A surface In atom (bonded to 4 O and F, and to Cl of the adsorbate; 1.2 Å below the adsorbate-free surface's top heavy atom) beside reacted SiMe3Cl (split into C3H9FSi (with F from the slab, with no bond to the surface) and Cl (on In)) on fluorinated bixbyite In2O3(111), with 3.4 bridging F per nm² (coverage 0.56 per nm²) was studied in PBEsol ΔSCF on r2SCAN+rVV10 geometries (remark: its lab check passed, but had no case like this; its calibration, in a metal, may not carry over; other products may be lower), where its In 3d5/2 binding energy (referenced to the vacuum level of the adsorbate-free surface, calibrated to one measured line) equals 450.24 eV.